Computed values

Task: estimate the r2SCAN result for tetragonal WFe₄ [I4/m, tetragonal] (remark: doubtful).
Answer: bulk modulus 311 GPa

Task: estimate the SevenNet-0 (machine-learned potential) result for tetragonal ZrGa₃ [I4/mmm, tetragonal].
Answer: bulk modulus 90 GPa

Task: estimate the PBEsol result for tetragonal NaAg₆Sn₂ [P4/mmm, tetragonal].
Answer: bulk modulus 59 GPa

Q: What does PET-OMat-S (machine-learned potential) give for MnPt6Ni5 [Immm]?
A: The bulk modulus is 163 GPa.

Q: What does MACE-MPA-0 (machine-learned potential) give for tetragonal MnPd₇ [I4/mmm, tetragonal]?
A: The bulk modulus is 143 GPa.

Q: What does r2SCAN give for orthorhombic TaRhCu₂Ni₂ [Imm2, orthorhombic]?
A: The bulk modulus is 236 GPa.

Task: estimate the PBEsol result for tetragonal HfTa₃Nb₂Ru₆ [P4mm, tetragonal].
Answer: bulk modulus 247 GPa

Q: What does PBEsol give for tetragonal Ba₅Pt₂Sn [I4/mcm, tetragonal]?
A: The bulk modulus is 30 GPa.